r2SCAN run on BaLa2O4 [P21/m, No. 11] finished: D_calc = 5.37 g/cc, E_compound − E_competing phases = 100 meV atom⁻¹, cohesive energy Ec = 6.37 eV/atom
r2SCAN+rVV10 run on Co2RhSe4 [Imma, No. 74] finished: net magnetic moment μ = 0.00 μ_B/atom
r2SCAN run on KCu4(PO4)3 [P-1] finished: enthalpy of formation = -1.79 eV/atom
r2SCAN+rVV10 run on Cs2NaVI6 [C2/m, No. 12] (remark: the magnetic order is undecided) finished: site magnetic moment (max.) = 1.96 μ_B, μ_0M_s = 0.00 T